First-principles data

When transition state 3 of the Ga(OH)F(H₂O)-OGa(OH)₂(H₂O) + HF₂⁻ reaction in water (Ga–O scission pathway, cluster model of Ga₂O₃) (3 further explicit waters, etchant at 1 mol/L, a path on which the metal first binds the new group; at this point: Ga-O breaks) is calculated with ωB97M-V/SMD//B3LYP-D4, the Ga-O Wiberg bond order (bond to the leaving group) is 0.07, the intrinsic atomic orbital charge on the central Ga is 1.42 e and the intrinsic atomic orbital charge on the leaving O is -0.87 e. We ran ωB97M-V/SMD//B3LYP-D4 on the first intermediate in the aqueous cleavage of the Ga-O bond of Ga(OH)2(H2O)-OSi(OH)3 (a cluster model of a silicate of Ga) by HCl (3 further explicit waters, etchant at 1 mol/L, its parts already together, a path on which the metal first binds the new group; at this point: with the bond whole and a new group other than water on the metal) and found that its Ga-O Wiberg bond order (bond to the leaving group) is 0.63, its intrinsic atomic orbital charge on the central Ga is 1.24 e, its intrinsic atomic orbital charge on the leaving O is -1.02 e and its Ga-Cl Wiberg bond order (new bond) is 0.85. When the first transition state in the aqueous cleavage of the Ga-O bond of Ga(OH)2(H2O)-OGa(OH)2(H2O) (a cluster model of Ga2O3) by HO2⁻ (keeping its O-O bond) (3 further explicit waters, etchant at 1 mol/L, a path on which the metal first binds the new group; at this point: Ga-O forms) is calculated with ωB97M-V/SMD//B3LYP-D4, the Ga-O Wiberg bond order (bond to the leaving group) is 0.71, the intrinsic atomic orbital charge on the central Ga is 1.32 e, the intrinsic atomic orbital charge on the leaving O is -0.99 e and the Ga-O Wiberg bond order (forming bond) is 0.05. When the second transition state in the aqueous cleavage of the Ga-O bond of Ga(OH)2(H2O)-OIn(OH)2(H2O) (a cluster model of an oxide of In, Ga, Zn or Sn, such as IGZO or ITO) by H2O2 (keeping its O-O bond) (3 further explicit waters, etchant at 1 mol/L, a path on which the metal first binds the new group; at this point: Ga-O breaks) is calculated with ωB97M-V/SMD//B3LYP-D4, the Ga-O Wiberg bond order (bond to the leaving group) is 0.15, the intrinsic atomic orbital charge on the central Ga is 1.32 e and the intrinsic atomic orbital charge on the leaving O is -0.87 e. When the first TS of the aqueous Ga(OH)₂(H₂O)-OGa(OH)₂(H₂O) + H₃PO₄ reaction (Ga-O bond breaking, cluster model of Ga₂O₃) (3 further explicit waters, etchant at 1 mol/L, a path on which the metal first binds the new group; at this point: Ga-O forms) is calculated with ωB97M-V/SMD//B3LYP-D4, the Ga-O Wiberg bond order (bond to the leaving group) is 0.50, the intrinsic atomic orbital charge on the central Ga is 1.39 e, the intrinsic atomic orbital charge on the leaving O is -0.82 e and the Ga-O Wiberg bond order (forming bond) is 0.11. We ran ωB97M-V/SMD//B3LYP-D4 on the Ga₂O₃ model cluster Ga(OH)₂(H₂O)-OGa(OH)₂(H₂O) at the second transition state of its gallium–oxygen bond scission by NH₃ in aqueous medium (3 further explicit waters, etchant at 1 mol/L, a path on which the metal first binds the new group; at this point: Ga-O breaks) and found that its Ga-O Wiberg bond order (bond to the leaving group) is 0.10, its intrinsic atomic orbital charge on the central Ga is 1.35 e and its intrinsic atomic orbital charge on the leaving O is -0.89 e. We ran ωB97M-V/SMD//B3LYP-D4 on the second intermediate in the aqueous cleavage of the Ga-O bond of Ga(OH)2(H2O)-OGa(OH)2(H2O) (a cluster model of Ga2O3) by H2O2 (keeping its O-O bond) (3 further explicit waters, etchant at 1 mol/L, a path on which the metal first binds the new group; at this point: with the bond whole and a new group other than water on the metal) and found that its Ga-O Wiberg bond order (bond to the leaving group) is 0.48, its intrinsic atomic orbital charge on the central Ga is 1.37 e and its intrinsic atomic orbital charge on the leaving O is -0.84 e. When the transition state in the aqueous cleavage of the Ga-O bond of Ga(OH)2(H2O)-OZn(OH)(H2O)2 (a cluster model of an oxide of In, Ga, Zn or Sn, such as IGZO or ITO) by acid hydrolysis with H3O⁺ (3 further explicit waters, etchant at 1 mol/L, hydrolysis; at this point: Ga-O breaks) is calculated with ωB97M-V/SMD//B3LYP-D4, the Ga-O Wiberg bond order (bond to the leaving group) is 0.10, the intrinsic atomic orbital charge on the central Ga is 1.37 e and the intrinsic atomic orbital charge on the leaving O is -1.03 e.